Compound & Space group & System & Method & Remark & Seebeck coefficient at 900 K (doping 1e+18 per cm³) [μV/K] & Seebeck coefficient at 900 K (doping 1e+19 per cm³) [μV/K] & Seebeck coefficient at 900 K (doping 1e+20 per cm³) [μV/K] & Seebeck coefficient at 900 K (doping 1e+21 per cm³) [μV/K] \\
\hline
BaNb2O3(PO4)2 & R-3c & holes & r²SCAN with spin–orbit coupling & The holes are so heavy that they may hop rather than move in bands, which the calculation assumes & 852 & 653 & 455 & 257 \\